Ge2 S2 Sn1 Te1 [P3m1, #156]
functional: r²SCAN
remark: doubtful: it relaxed to a cell whose proportions differ from the given one's by over 8%
min. optical phonon freq. at Γ (imag. as negative): 47.19 cm^-1

Bi1 Ga4 N1 P2 [Pmm2, #25]
functional: HSE06
min. optical phonon freq. at Γ (imag. as negative): 45.12 cm^-1

intermetallic LaScNi2Sn2 [P-3m1, #164]
functional: HISS
min. optical phonon freq. at Γ (imag. as negative): 94.46 cm^-1

magnesium mercury zinc telluride MgHg2ZnTe4 [P3m1, #156], under +3.38% shear between [11-20] and [0001]
functional: PBEsol
min. optical phonon freq. at Γ (imag. as negative): 18.40 cm^-1

NaGeP [P63mc]
functional: PET-OMAD-S (machine-learned potential)
min. optical phonon freq. at Γ (imag. as negative): 50.33 cm^-1

As1 O6 P1 Sn1 [P312, #149]
functional: PBEsol
min. optical phonon freq. at Γ (imag. as negative): 56.55 cm^-1

Al3 Ga3 S3 Se2 Te1 [P31m, #157], under biaxial strain of -2% in the (0001) plane
functional: PET-OMat-S+D3(BJ) (machine-learned potential)
min. optical phonon freq. at Γ (imag. as negative): 63.49 cm^-1

skippenite (Bi2Se2Te) [R-3m, #166], under biaxial strain of -1.5% in the (0001) plane
functional: GFN1-xTB (tight binding)
min. optical phonon freq. at Γ (imag. as negative): 51.34 cm^-1

As1 Bi1 Ga1 In1 [P3m1, #156]
functional: WC
min. optical phonon freq. at Γ (imag. as negative): 29.47 cm^-1

Ta7Mo [P4/mmm]
functional: EAM (force field)
min. optical phonon freq. at Γ (imag. as negative): 80.92 cm^-1

Cd1 S3 Te1 Zn3 [P3m1, #156], under uniaxial strain of +1.5% in the [1-100] direction
functional: HSE06
min. optical phonon freq. at Γ (imag. as negative): 40.40 cm^-1

Pt3Zn [I4/mmm]
functional: r²SCAN
min. optical phonon freq. at Γ (imag. as negative): 79.09 cm^-1

titanium telluride Ti3Te2 [I4/mmm, #139], fixed Hf3Te2 cell
functional: HSE06+D3(BJ)
min. optical phonon freq. at Γ (imag. as negative): 56.36 cm^-1

As1 Ga4 N2 P1 [R3m, #160], fixed Al4N2PAs cell
functional: MACE-MPA-0 (machine-learned potential)
min. optical phonon freq. at Γ (imag. as negative): 46.50 cm^-1

low-pressure magnesium boron nitride, under 4 GPa
functional: PBEsol
min. optical phonon freq. at Γ (imag. as negative): 42.44 cm^-1

silicon ditelluride [Ibam, #72], under biaxial strain of -1.5% in the (001) plane
functional: r2SCAN+D3(BJ)
min. optical phonon freq. at Γ (imag. as negative): 48.92 cm^-1